DFT results

Task: estimate the r²SCAN result for Ca2 Cu6 La1 in P6/mmm, hexagonal.
Answer: density 5.56 g/cm³, energy above competing phases 36 meV/atom, cohesive energy 3.60 eV/atom and states at Fermi level 0.53 per eV per atom

Q: What does r²SCAN give for cubic LaTiO3 in Pm-3m, cubic?
A: The shear modulus is 71 GPa and the Young's modulus is 190 GPa.

Q: What does r2SCAN+U give for Cu2 F10 Mn1 Ni2 in P2_1/c, monoclinic?
A: The net magnetic moment is 0.00 μB per atom.

Task: estimate the r²SCAN result for As2 Ba1 Rh3 in P6/mmm, hexagonal.
Answer: formation energy -0.69 eV per atom

Task: estimate the r2SCAN+rVV10 result for K1 Mo1 O6 V1 in P-1, triclinic.
Answer: net magnetic moment 0.00 μB per atom

Q: What does r²SCAN give for Co1 Rb3 S3 in P6_3/m, hexagonal (remark: the magnetic order is undecided)?
A: The net magnetic moment is 0.57 μB per atom.

Task: estimate the r²SCAN result for H4 Mg2 Ni1 in C2/m, monoclinic.
Answer: theoretical band gap 0.22 eV
Experiment gives H4 Mg2 Ni1 (low-temperature monoclinic, C2/c) a band gap of 1.68 eV (powder, resistivity and reflection).

Q: What does r²SCAN give for Fe1 O6 Sc3 in Cm, monoclinic?
A: The formation energy is -3.22 eV per atom.

Task: estimate the r²SCAN result for Br3 Cs1 Sc1 in P6_3/mmc, hexagonal.
Answer: net magnetic moment 0.00 μB per atom

Q: What does r2SCAN+U give for F6 Fe1 Pd1 in P-1, triclinic?
A: The volume is 12.6 Å³ per atom.

Task: estimate the HSE result for RbLaF4 in I41/amd.
Answer: theoretical band gap 9.02 eV

Q: What does RPBE give for full-Heusler Fe2TiSi (compare: mixture)?
A: The volume in RPBE is 11.74 Å³ per atom and the formation energy in RPBE is -0.629 eV per atom.

Task: estimate the HSE result for Li7O2N in R3m.
Answer: theoretical band gap 1.38 eV

Task: estimate the GGA-PBE result for Ir2 Ti1 in Pnma, orthorhombic.
Answer: volume 14.8 Å³ per atom

Task: estimate the r²SCAN result for As2 Ca2 Mn1 in P4_2/mcm, tetragonal.
Answer: density 3.96 g/cm³ and cohesive energy 3.75 eV/atom

Task: estimate the HSE result for Ba2 O6 Pb1 W1 in R-3, rhombohedral.
Answer: formation energy -2.33 eV per atom

Q: What does r²SCAN give for KCuO in Cmcm?
A: The net magnetic moment is 0.00 μB per atom.

Task: estimate the r2SCAN+rVV10 result for S4 Ta1 Tl3 in P-43m, cubic.
Answer: density 3.44 g/cm³, energy above competing phases 174 meV/atom and cohesive energy 4.08 eV/atom

Q: What does r2SCAN+rVV10 give for I2 Pd1 Rh1 Se2 in C2/m, monoclinic?
A: The theoretical excess of a free layer's least direct gap over its band gap is 0.11 eV, the depth of a free layer's highest filled level below the vacuum's is 5.38 eV, the step in the vacuum level across a free layer is 0.00 eV, the theoretical excess of a free layer's band gap over the crystal's is 0.09 eV and the net moment of a free layer is 0 μB per nm².

Task: estimate the r2SCAN+U result for Fe5 Ni1 O8 in P2/m, monoclinic.
Answer: largest atomic moment 3.92 μB, magnetisation 0.15 T and lead of parallel spins over the best other order -162 meV per magnetic atom

Q: What does r2SCAN+rVV10 give for I14 K3 Ti3 in P-1, triclinic (remark: the magnetic order is undecided)?
A: The largest atomic moment is 0.90 μB, the magnetisation is 0.01 T and the lead of parallel spins over the best other order is 0.0 meV per magnetic atom.

Task: estimate the r2SCAN+rVV10 result for Ba1 O6 Ru2 in F222, orthorhombic.
Answer: net magnetic moment 0.00 μB per atom

Task: estimate the r2SCAN+U result for Fe3 Li2 O8 V1 in Imm2, orthorhombic.
Answer: volume 10.2 Å³ per atom

Q: What does G0W0 with the Bethe-Salpeter equation (from r2SCAN) give for Br2 Cl4 Cs1 Ta1 in C2/c, monoclinic (remark: estimated for the indirect exciton, with the direct one at 2.99 eV)?
A: The theoretical optical gap by G0W0 and the Bethe-Salpeter equation is 2.91 eV.

Task: estimate the HSE result for PbF2 in P63mc.
Answer: theoretical least direct gap 5.92 eV, density 7.71 g/cm³ and energy above competing phases 55 meV/atom
As measured, PbF2 (CaF2 type, Fm-3m) has a band gap of 5.0 eV (approximate). As measured, PbF2 (phase not stated) has a density of 8.24 g/cm³ (293 K, one of two values).

Task: estimate the GW (G0W0@r2SCAN) result for B2 Ba1 Mg1 O5 in C2, monoclinic.
Answer: theoretical band gap 7.43 eV

Task: estimate the r2SCAN+U+rVV10 result for Cl3 Li1 V1 in P-31m, trigonal.
Answer: largest atomic moment 2.46 μB, magnetisation 0.00 T and lead of parallel spins over the best other order -132.8 meV per magnetic atom

Task: estimate the GGA-PBE result for N2 Nb1 Rb1 in P4_12_12, tetragonal.
Answer: theoretical band gap 1.66 eV

Task: estimate the r²SCAN result for Ag1 F6 Ta1 in Fm-3m, cubic.
Answer: formation energy -2.95 eV per atom

Task: estimate the r²SCAN result for TaCo2IrH in P4/mmm.
Answer: density 15.24 g/cm³, energy above competing phases 67 meV/atom, cohesive energy 5.59 eV/atom and states at Fermi level 0.22 per eV per atom

Q: What does r²SCAN give for Ba2 Na1 O10 Ta3 in I-4m2, tetragonal?
A: The net magnetic moment is 0.00 μB per atom.

Q: What does r²SCAN give for Pb2 Pd1 Tl1 in P4/mmm, tetragonal?
A: The density is 11.67 g/cm³, the energy above competing phases is 21 meV/atom, the cohesive energy is 3.10 eV/atom and the states at Fermi level is 0.56 per eV per atom.